Calculated properties

We ran DFT-r2SCAN on a Ge substitutional on In (Ge_In) (site 1 of 3) in In₆AlSb₇ (I-4m2) (1 out of 12) and found that its calculated energy gap between occupied and unoccupied states is 0.000 eV. We ran r2SCAN+rVV10 on a P substitutional on S (P_S) (site 2 of 3) in Cr₅S₈ (C2/m) (1 out of 16) (remark: not the ground state) and found that its electronic DOS in a window of about ±0.4 eV centered on the Fermi energy is 0.251 states/eV per atom, its spin polarization near E_F is 88.06 %, its total magnetic moment per cell is 27 μ_B and its largest single-site spin moment (m_max) is 2.953 μ_B.